Computed values

| Compound | System | Method | Remark | Result |
|---|---|---|---|---|
| SiFN(CH3)2(ads) on CoSi2(110) with Co/Si termination | - | rev-vdW-DF2 | the surface itself rearranges | shortest bond from adsorbate N to surface Si 1.95 Å; shortest bond from adsorbate Si to surface Co 2.16 Å; shortest bond from adsorbate Si to surface Si 2.40 Å; longest C-N bond length within the adsorbate 1.50 Å; N-Si bond length within the adsorbate 1.93 Å; Si-F bond length within the adsorbate 1.64 Å |
| Me-amd adsorbed on Ru(10-15) precovered with 17.7 Si per nm² | 1.69 nm² cell, Me-amd: N,N'-dimethylacetamidinate | rev-vdW-DF2 | the surface itself rearranges; the layer rearranges into a lower form than its reference; the layer is metastable | shortest bond from adsorbate N to surface Si 1.80 Å; longest C-N bond length within the adsorbate 1.48 Å; C-C bond length within the adsorbate 1.50 Å |